DFT results

Within HSEsol, a slab cut parallel to the (11-20) plane of ordered Mg0.25Cd0.5Hg0.25Te (about 9 Å thick) is found to have a calculated band gap of 2.05 eV.
Within HISS+SOC, a (11-20) slab of HgGa4P4Se in R3m, rhombohedral (5.8 Å film) is found to have a calculated band gap of 1.56 eV.
A (100) slab of RhSn4 in P4/nbm, tetragonal (12.6 Å film) was studied in hybrid DFT (HSE06), where its calculated band gap equals 0.00 eV.
A (100) slab of GaAl2PAs2 in Immm, orthorhombic (3.6 Å film) was studied in hybrid DFT (HSE06), where its calculated band gap equals 0.82 eV.